First-principles data

transition-state theory on PBE0-D3(BJ) on r2SCAN+rVV10 geometries predicts that one H2O molecule in normal-density amorphous SiO2 generated by bond switching (remark: not checked against measurements; the glass is a bond-switching model; may hold only below about 10^4 Pa; uncertain by an order of magnitude or more; a real film may be far more permeable; in some cells a lower path may be missing) has a log10 of the permeability in mol/(m s Pa) (dilute gas, 25 °C, median over 5 cells) of -19.9.

transition-state theory on rev-vdW-DF2 on r2SCAN+rVV10 geometries predicts that one NH3 molecule in Si27C18O45H54 model of porous organosilicate glass (SiCOH) with two methyls for every three silicon atoms (remark: not checked against measurements; the glass is a bond-switching model; uncertain by an order of magnitude or more; a real film may be far more permeable; in some cells what the saddle joins is unconfirmed, or one of the path's saddles is unconfirmed, so the barrier may be too low, or a lower path may be missing, or the top is approximate, as no saddle converged) has a log10 of the permeability in mol/(m s Pa) (dilute gas, 25 °C, median over 5 cells) of -11.3, a log10 of the permeability in mol/(m s Pa) (dilute gas, 200 °C, median over 5 cells) of -12.3 and a log10 of the permeability in mol/(m s Pa) (dilute gas, 400 °C, median over 5 cells) of -12.7.